r²SCAN ΔSCF on r²SCAN+rVV10 geometries run on clean Ru(0001), Cl atom (bonded to 3 Ru of the surface) of reacted ClF3 (split into Cl (on Ru) and 3 × F (on Ru)), adsorbed at an areal density of 0.99/nm² (remark: not checked against measurements; other products may be lower) finished: Cl 2p3/2 chemical shift from chlorine bonded to 3 F in the free ClF₃ molecule, vacuum-referenced by adding the adsorbate-free surface's work function = -8.88 eV, Cl 2p3/2 BE shift due to initial-state effects, relative to Cl with bonds to 3 F in ClF₃ vapor, with the adsorbate-free surface's WF added = -4.83 eV, Cl 2p3/2 binding-energy shift due to final-state effects, relative to chlorine bonded to 3 fluorine atoms in gaseous ClF₃, after adding the work function of the surface without adsorbates = -4.05 eV
PBEsol ΔSCF on r²SCAN+rVV10 geometries run on hydroxylated α-Al₂O₃(0001) (15.3 bridging OH/nm²), Cl atom (in Cl3Ti; bonded to Ti; accepting an H bond from O; Cl-Ti 2.34 Å) of the adsorbed product of the step O-H* + TiCl4 → O-TiCl3* + HCl, adsorbed at an areal density of 0.73/nm² (remark: not checked against measurements; the product may have lower forms) finished: ΔEB(Cl 2p3/2) relative to Ti-bonded Cl in TiCl₄ gas = -3.95 eV
RPBE ΔSCF on r²SCAN+rVV10 geometries run on pristine TiN (100) facet, Cl atom (in Cl3Si; bonded to Si) of reacted SiCl4 (split into Cl3Si (on Ti) and Cl (on Ti)), adsorbed at an areal density of 0.86/nm² (remark: not checked against measurements; other products may be lower; a charge-transfer final state, so the main line may lie higher) finished: Cl 2p3/2 XPS chemical shift referenced to Cl bonded to Si in the free SiCl₄ molecule after addition of the adsorbate-free surface's work function = -4.29 eV
r²SCAN ΔSCF on r²SCAN+rVV10 geometries run on bare β-Si3N4(0001), Cl atom (bonded to Si of the surface) of reacted SiH2Cl2 (split into ClH2Si (on N and Si) and Cl (on Si)), coverage 0.67 per nm² (remark: not checked against measurements; the surface is metastable, as it has a lower form; other products may be lower) finished: ΔEB(Cl 2p3/2) relative to Si-bonded Cl in SiH₂Cl₂ gas = -1.30 eV, Cl 2p3/2 CLS in the initial-state approximation, relative to Cl bonded to Si in isolated SiH₂Cl₂ molecules = 0.10 eV, final-state term of ΔBE(Cl 2p3/2) vs. gas-phase SiH₂Cl₂ (reference Cl bonded to Si) = -1.40 eV
PBEsol ΔSCF on r²SCAN+rVV10 geometries run on amorphous HfO2 with 6.7 OH per nm², Cl atom (in ClF, which has no bond to the surface; bonded to F) of reacted ClF3 (split into ClF (with no bond to the surface) and 2 × F (on Hf)), coverage 0.84 per nm² (remark: not checked against measurements; one small patch, and a learned potential made the glass; other products may be lower; less sure, as electrons probably drifted into a level that the hole pulls down) finished: Cl 2p3/2 CLS relative to Cl coordinated to 3 F in an isolated ClF₃ molecule = -7.74 eV
r²SCAN ΔSCF on r²SCAN+rVV10 geometries run on dried amorphous SiO₂ surface with strained, exposed Si and a free OH density of 1.4 nm⁻², Cl atom (bonded to Zr; one of 4 alike) of intact adsorbed ZrCl4, adsorbed at an areal density of 0.69/nm² (remark: not checked against measurements; one small patch, and a learned potential made the glass; the surface is metastable, as it has a lower form; at best metastable, as a reacted form is lower) finished: ΔEB(Cl 2p3/2) relative to Zr-bonded Cl in ZrCl₄ gas = -1.31 eV, Cl 2p3/2 CLS in the initial-state approximation, relative to Cl bonded to Zr in isolated ZrCl₄ molecules = -0.63 eV, final-state term of ΔBE(Cl 2p3/2) vs. gas-phase ZrCl₄ (reference Cl bonded to Zr) = -0.68 eV
RPBE ΔSCF on r²SCAN+rVV10 geometries run on pristine NiAl (110) facet, Cl atom (bonded to 2 Ni and Al of the surface) of reacted ClF3 (split into Cl (on Al and Ni) and 3 × F (on Al)), adsorbed at an areal density of 1.08/nm² (remark: not checked against measurements; other products may be lower) finished: Cl 2p3/2 chemical shift from chlorine bonded to 3 F in the free ClF₃ molecule, vacuum-referenced by adding the adsorbate-free surface's work function = -8.86 eV
r²SCAN ΔSCF on r²SCAN+rVV10 geometries run on bare Si(100) p(2×2) surface with tilted dimers, Cl atom (bonded to S, and to Si of the surface; one of 2 alike) of intact adsorbed SOCl2, adsorbed at an areal density of 0.85/nm² (remark: not checked against measurements; at best metastable, as a reacted form is lower; a bond of the surface opens; less sure, as electrons probably drifted into a level that the hole pulls down) finished: ΔEB(Cl 2p3/2) relative to S-bonded Cl in SOCl₂ gas = -2.13 eV, final-state term of ΔBE(Cl 2p3/2) vs. gas-phase SOCl₂ (reference Cl bonded to S) = -2.48 eV
r²SCAN ΔSCF on r²SCAN+rVV10 geometries run on bare Mo(110), Cl atom (bonded to Al) of intact adsorbed AlCl3, coverage 0.89 per nm² (remark: not checked against measurements; at best metastable, as a reacted form is lower; a charge-transfer final state, so the main line may lie higher) finished: Cl 2p3/2 XPS chemical shift referenced to Cl bonded to Al in the free AlCl₃ molecule after addition of the adsorbate-free surface's work function = -3.12 eV, final-state component ΔE_final of the Cl 2p3/2 shift from Cl bonded to Al in AlCl₃ gas, after addition of the work function of the surface without adsorbate = -2.06 eV
PBEsol ΔSCF on r²SCAN+rVV10 geometries run on bare Pnma-NiSi(010) (shortest cell edge along b), Cl atom (bonded to Si of the surface; Cl-surface Si 2.18 Å) of reacted GeCl4 (split into Cl3Ge (on Ni and Si) and Cl (on Si)), adsorbed at an areal density of 0.89/nm² (remark: not checked against measurements; the thin slab distorts; the surface is metastable, as it has a lower form; other products may be lower) finished: Cl 2p3/2 XPS chemical shift referenced to Cl bonded to Ge in the free GeCl₄ molecule after addition of the adsorbate-free surface's work function = -2.72 eV
r²SCAN ΔSCF on r²SCAN+rVV10 geometries run on clean Co(0001), Cl atom (bonded to 3 Co of the surface) of reacted SiHCl3 (split into Cl2Si (on Co), H (on Co) and Cl (on Co)), adsorbed at an areal density of 1.19/nm² (remark: not checked against measurements; other products may be lower) finished: Cl 2p3/2 XPS chemical shift referenced to Cl bonded to Si in the free SiHCl₃ molecule after addition of the adsorbate-free surface's work function = -2.97 eV, initial-state Cl 2p3/2 chemical shift referenced to Si-bonded Cl in the free SiHCl₃ molecule, after adding the surface's pre-adsorption work function = 0.37 eV, final-state component ΔE_final of the Cl 2p3/2 shift from Cl bonded to Si in SiHCl₃ gas, after addition of the work function of the surface without adsorbate = -3.34 eV